{"compound": "K2GeF6", "space_group": "P-3m1", "system": "Tb on K's site", "method": "DD-RSH-CAM", "remark": "further charges may be stable; 4f levels left out", "transition level above valence band (+2/0) [eV]": 9.21, "transition level below conduction band (+2/0) [eV]": 4.27}
{"compound": "bixbyite In2O3", "space_group": "Ia-3", "system": "Mg on In's site", "method": "HSE06 hybrid DFT", "remark": "the host may rearrange around Mg_In(+1)", "transition level above valence band (+1/0) [eV]": 0.36, "transition level below conduction band (+1/0) [eV]": 2.25}